Calculated properties

Formula & System & Theory & Remark & Result \\
\hline
RuAl(110) (clean surface) & Al atom (bonded to 3 C, and to 2 Ru and Al of the surface) of intact adsorbed AlMe3, 1.00 nm⁻² coverage & RPBE ΔSCF on r2SCAN+rVV10 geometries & its lab check passed, but had no case like this & core-level Al 2p3/2 binding-energy shift (relative to the substrate's own line) 1.08 eV \\
amorphous Al2O3 surface with OH at an areal density of 7.2 nm⁻² & surface Al atom (bonded to 4 O, and to O of the adsorbate; 1.6 Å below the adsorbate-free surface's top heavy atom) beside intact adsorbed Hf(OMe)4, 0.90 nm⁻² coverage & PBEsol ΔSCF on r2SCAN+rVV10 geometries & its lab check passed, but had no case like this; one small patch, and a learned potential made the glass; the surface is metastable, as it has a lower form; partly dissociated, with a bond stretched by over 18%; a bond of the surface opens & core-level Al 2p3/2 binding-energy shift (relative to the substrate's own line) 0.39 eV \\
Mo(110)-(2×1) with 0.5 ML of O in threefold hollow sites & Al atom (bonded to 3 C, and to O of the surface) of intact adsorbed AlEt3, 0.89 nm⁻² coverage & RPBE ΔSCF on r2SCAN+rVV10 geometries & not checked against measurements; at best metastable, as a reacted form is lower & core-level Al 2p3/2 binding-energy shift (relative to Al bonded to 3 C in gaseous AlEt3, after adding the adsorbate-free surface's work function) -1.37 eV \\
Ru(0001) fully covered with fcc-site H & Al atom (bonded to 3 Cl, and to Ru of the surface) of intact adsorbed AlCl3, 0.99 nm⁻² coverage & RPBE ΔSCF on r2SCAN+rVV10 geometries & not checked against measurements & core-level Al 2p3/2 binding-energy shift (relative to Al bonded to 3 Cl in gaseous AlCl3, after adding the adsorbate-free surface's work function) -3.95 eV \\
α-cristobalite SiO2(101) slab with single (Q3) silanols at a coverage of 4.9 nm⁻² & Al atom (in C2H6Al; bonded to 2 C, and to O of the surface) of the adsorbed product of the step O-SiMe3* + Al2Me6 → O-Al2Me5* + SiMe4 (earlier: SiMe3(NMe2) binds at O-H and loses NMe2 as HNMe2), 0.61 nm⁻² coverage & r2SCAN ΔSCF on r2SCAN+rVV10 geometries & not checked against measurements; the product may have lower forms & core-level Al 2p3/2 binding-energy shift (relative to Al bonded to 4 C in gaseous Al2Me6) -0.08 eV; initial-state part of the Al 2p3/2 shift (relative to Al bonded to 4 C in gaseous Al2Me6) 0.39 eV; final-state (screening) part of the Al 2p3/2 shift (relative to Al bonded to 4 C in gaseous Al2Me6) -0.47 eV \\
bare AlN(10-10) & Al atom (in C2H6Al; bonded to 2 C, and to 2 N of the surface) of reacted AlMe3 (split into C2H6Al (on Al and N) and CH3 (on Al)), coverage 1.08 per nm² & PBEsol ΔSCF on r2SCAN+rVV10 geometries & not checked against measurements; other products may be lower & core-level Al 2p3/2 binding-energy shift (relative to Al bonded to 3 C in gaseous AlMe3) -0.85 eV \\
NiAl(110) (clean surface) & surface Al atom (bonded to 6 Ni and 4 Al, and to C of the adsorbate; level with the adsorbate-free surface's top heavy atom) beside reacted ZnMe2 (split into CH3Zn (on Al and Ni) and CH3 (on Al and Ni)), 1.08 nm⁻² coverage & r2SCAN ΔSCF on r2SCAN+rVV10 geometries & its lab check passed, but had no case like this; other products may be lower & core-level Al 2p3/2 binding-energy shift (relative to the substrate's own line) 0.29 eV; initial-state part of the Al 2p3/2 shift (relative to the substrate's own line) 0.32 eV; final-state (screening) part of the Al 2p3/2 shift (relative to the substrate's own line) -0.03 eV \\